Computed values

With DFT (PBEsol), we obtain for orthorhombic Ba1 O8 Sr3 (Immm) a mean electronic relative permittivity of 3.457 and a long-wavelength refractive index (mean over directions) of 1.859.

With DFT (PBEsol), we obtain for hexagonal Al1 Ba1 Ga3 O7 (P6_3) a mean electronic relative permittivity of 3.696, a long-wavelength refractive index (mean over directions) of 1.922 and a birefringence (extraordinary less ordinary index) of 0.009.

Calculations on tetragonal Ag1 N2 Ta1 (I-42d) with DFT (PBEsol) yield a mean electronic relative permittivity of 8.981 and a long-wavelength refractive index (mean over directions) of 2.997.

Calculations on monoclinic Br1 Cs1 I1 (Cm) with DFT (PBEsol) yield a mean electronic relative permittivity of 4.132 and a long-wavelength refractive index (mean over directions) of 2.033.

Calculations on monoclinic Se3 Sr2 Te3 (Cm) with DFT (PBEsol) (remark: doubtful) yield a mean electronic relative permittivity of 16.53 and a long-wavelength refractive index (mean over directions) of 4.066.

Calculations on orthorhombic Ge2 N2 S1 (Cmc2_1) with AK13 yield a mean electronic relative permittivity of 4.693 and a long-wavelength refractive index (mean over directions) of 2.166.

With DFT (LDA), we obtain for trigonal Li1 Na1 Te2 Zn1 (P3m1) (remark: doubtful) a mean electronic relative permittivity of 7.301 and a long-wavelength refractive index (mean over directions) of 2.702.

Calculations on orthorhombic Al3 In2 P3 Sb2 (Imm2) with AK13 yield a mean electronic relative permittivity of 8.472 and a long-wavelength refractive index (mean over directions) of 2.911.

Calculations on tetragonal Ac4 Br1 Cl3 O4 (I4mm) with DFT (r2SCAN) yield a mean electronic relative permittivity of 3.841, a long-wavelength refractive index (mean over directions) of 1.960 and a birefringence (extraordinary less ordinary index) of -0.036.

With DFT (PBEsol), we obtain for monoclinic Al6 As1 P5 (C2) a mean electronic relative permittivity of 8.502 and a long-wavelength refractive index (mean over directions) of 2.916.

Calculations on monoclinic Al1 Ga2 In3 P6 (Cm) with DFT (PBEsol) (remark: doubtful) yield a mean electronic relative permittivity of 10.55 and a long-wavelength refractive index (mean over directions) of 3.248.

With r2SCAN+D3(BJ)-ATM, we obtain for tetragonal Lu2 O7 Si2 (P4_32_12) a mean electronic relative permittivity of 3.289, a long-wavelength refractive index (mean over directions) of 1.813 and a birefringence (extraordinary less ordinary index) of -0.014. Experimentally, Lu2 O7 Si2 (C2/m) has a refractive index of 1.74 (Ce-doped).

Calculations on tetragonal Cl6 K1 Rb1 Zr1 (I-4) with DFT (PBEsol) yield a mean electronic relative permittivity of 3.014, a long-wavelength refractive index (mean over directions) of 1.736 and a birefringence (extraordinary less ordinary index) of -0.004.

Calculations on orthorhombic Cs2 Li1 Na1 Se1 Te1 (I2_12_12_1) with DFT (PBEsol) yield a mean electronic relative permittivity of 4.495 and a long-wavelength refractive index (mean over directions) of 2.120.

Calculations on monoclinic Ca1 Rb2 S1 Se3 Zn2 (Cm) with r2SCAN+D4 yield a mean electronic relative permittivity of 4.460 and a long-wavelength refractive index (mean over directions) of 2.112.

With AK13, we obtain for Zn2HfSiO6 (R3) a mean electronic relative permittivity of 3.940, a long-wavelength refractive index (mean over directions) of 1.985 and a birefringence (extraordinary less ordinary index) of -0.031.

Calculations on monoclinic Br4 Cs1 In2 Rb1 (C2) with DFT (PBEsol) yield a mean electronic relative permittivity of 3.938 and a long-wavelength refractive index (mean over directions) of 1.984.

With DFT (PBEsol), we obtain for BaSr2Mg3O6 (C2) a mean electronic relative permittivity of 3.519 and a long-wavelength refractive index (mean over directions) of 1.876.

Calculations on CdInPSe (R3m) with EV93 (remark: doubtful) yield a mean electronic relative permittivity of 7.896 and a long-wavelength refractive index (mean over directions) of 2.810.

Calculations on CaB2SnO6 (R-3) with r2SCAN+D3(BJ)-ATM yield a mean electronic relative permittivity of 3.092, a long-wavelength refractive index (mean over directions) of 1.758 and a birefringence (extraordinary less ordinary index) of -0.121. Experiment gives it a refractive index of 1.778 (nordenskiöldine, dolomite type, at 589 nm, in the basal plane, natural mineral) and a size of the birefringence of 0.118 (nordenskioldine).

Calculations on NaLi3H12Si8O24 (P1) with DFT (r2SCAN) yield a mean electronic relative permittivity of 2.344 and a long-wavelength refractive index (mean over directions) of 1.531.

With DFT (LDA), we obtain for orthorhombic Mg1 Se2 Zn1 (Pmn2_1) a mean electronic relative permittivity of 6.010 and a long-wavelength refractive index (mean over directions) of 2.452.

Calculations on triclinic S7 Se1 Y4 (P1) with r2SCAN+D3(BJ)-ATM yield a mean electronic relative permittivity of 6.405 and a long-wavelength refractive index (mean over directions) of 2.531.

With DFT (PBEsol), we obtain for monoclinic Be1 Mg1 Te4 Zn2 (Pm) a mean electronic relative permittivity of 7.734 and a long-wavelength refractive index (mean over directions) of 2.781.